Simulation summary

M06-SX predicts that trigonal Pb3Sn3Se5Te in P3m1 has a calculated smallest direct gap of 0.232 eV.
r2SCAN+D3(BJ) gives triclinic C28H14I2N4 in P-1 a density of 2.059 g/cm³, a mean distance to the nearest neighbour of 1.216 Å, a lattice constant a of 7.424 Å, a lattice constant b of 8.136 Å, a lattice constant c of 9.633 Å and a mean distance from the I site to its first shell of neighbours of 2.086 Å.
PBEsol+D3 predicts that trigonal Cd2MgS3 in P3m1 has a hole mass (harmonic mean over directions) of 0.412 m_e.
HSE06 hybrid DFT predicts that scheelite lutetium orthoniobate in I41/a (+2.4% biaxial strain in the (001) plane) has an electron effective mass of 2.12 electron masses.
PET-OMAD-S (machine-learned potential) predicts that ScPb2TaO6 in P21/c (at 6 GPa) has an enthalpy relative to the Fm-3m structure of -22.69 meV/atom.
TASK predicts that tetragonal Hg3Mg2S4Se in I-4m2 has an electron effective mass of 0.22 electron masses.
r2SCANh predicts that In2Ga2PSb3 in P3m1 (-2.4% biaxial strain in the (0001) plane, other dimensions held) (remark: doubtful) has a calculated smallest direct gap of 0.222 eV.
DFT-LDA predicts that monoclinic TaCsAs2O8 in C2/m has a calculated smallest direct gap of 3.305 eV.
SevenNet-0 (machine-learned potential) predicts that hexagonal CdV3N2 in P63/mmc has a formation energy of -0.72 eV per atom.
HSE06+BSE gives Li2AlGaSe4 in I-4 a median energy of the optical transitions of 5.738 eV.
BEEF-vdW gives triclinic Ni2PtPdSi4 in P1 (P1 order with 33% unlike pairs) a density of states within about 0.4 eV of the Fermi level of 0.310 states/eV per atom.
MACE-MPA-0 (machine-learned potential) gives monoclinic Sr2SiCN4 in C2/m (-2.4% biaxial strain in the (001) plane) a volume of 18.9 Å³ per atom.
PET-OMAD-S (machine-learned potential) gives Lu4Sb2BiAs in R-3m (R-3m order with 20% unlike pairs) (remark: doubtful: it relaxed to a cell whose proportions differ from the given one's by over 8%) an energy relative to the R-3m order with 40% unlike pairs of -0.234 meV/atom.
DFT (PBEsol) gives orthorhombic Al4AgPt2Cu in Cmmm a density of states within about 0.2 eV of the Fermi level of 0.260 states/eV per atom.
GFN1-xTB (tight binding) gives monoclinic PtRh6 in C2/m a bulk modulus of 179 GPa.
rev-vdW-DF2 gives rhombohedral Y2S2Se in R-3m (on the lattice of Bi2S2Se) an elastic constant C33 of 22.31 GPa, an elastic constant C44 of 4.30 GPa and a Poisson's ratio (Hill average) of 0.266.
DFT (PBEsol) predicts that tetragonal Cu2AgPSe4 in P-42m has a volume of 27.5 Å³ per atom.
MACE-MPA-0 (machine-learned potential) gives PdTa2Ge2 in C2/m a shear modulus (Hill average) of 36.78 GPa, a Young's modulus (Hill average) of 103.5 GPa, a Poisson's ratio (Hill average) of 0.407, a longitudinal speed of sound in a polycrystal of 4.332 km/s, a transverse speed of sound in a polycrystal of 1.716 km/s and an elastic Debye temperature of 228.2 K.
DFT (PBEsol) gives hexagonal NiMnSi in P63/mmc a volume of 11.1 Å³ per atom.
BEEF-vdW predicts that monoclinic Rh2CrTe4 in C2/m (-1% biaxial strain in the (100) plane) has a density of states within about 0.2 eV of the Fermi level of 0.637 states/eV per atom, a spin polarisation near the Fermi level of -5.03 % and a largest spin moment on one atom of 2.857 μB.
rVV10 predicts that monoclinic MnTaSe5 in P21/m (+1.5% uniaxial strain along [010]) (remark: not the ground state) has a density of states within about 0.4 eV of the Fermi level of 0.402 states/eV per atom, a spin polarisation near the Fermi level of 24.24 %, a largest spin moment on one atom of 3.460 μB, an energy relative to the unstrained cell of 1.671 meV/atom and a uniaxial stress, positive in tension of 1.570 GPa.
HSE06 hybrid DFT gives tetragonal Na6PNbS8 in P-4m2 a formation energy of -1.08 eV per atom.
TM predicts that purple gold (AuAl2) (-1% uniaxial strain along [110]) has a density of states within about 0.2 eV of the Fermi level of 0.303 states/eV per atom, a mean Fermi velocity of 10.82 10⁵ m/s, an energy relative to the unstrained cell of 0.391 meV/atom and a uniaxial stress, positive in tension of -0.788 GPa.
DFT (PBEsol) predicts that rhombohedral ZnPt4Hf2Mg in R-3m has a formation energy of -0.90 eV per atom.
SevenNet-0 (machine-learned potential) gives monoclinic ScYO4 in Cm (+1% biaxial strain in the (001) plane) a volume of 12.2 Å³ per atom.
DFT-LDA gives Y6FeAs2 in P-62m a bulk modulus of 75 GPa.
GAM gives AuCu2GaS4 in P1 (remark: doubtful: it includes the strain energy of another functional's geometry) a formation energy of -0.13 eV per atom.
r2SCAN meta-GGA predicts that tetragonal AlNiRu2 in P4/mmm has an elastic Debye temperature of 522.0 K.
r2SCAN meta-GGA gives monoclinic HgZnSSe in P2/m a volume of 20.2 Å³ per atom.
HSE06 hybrid DFT gives orthorhombic GaAlCu4 in Pmmm a density of states within about 0.4 eV of the Fermi level of 0.189 states/eV per atom.
DFT (PBEsol) predicts that triclinic Al2InSc2N5 in P-1 has a calculated band gap of 1.72 eV.
DFT (PBEsol) predicts that La2AlInO6 in R-3 (remark: without LO-TO splitting) has a highest zone-center phonon of 687 cm⁻¹.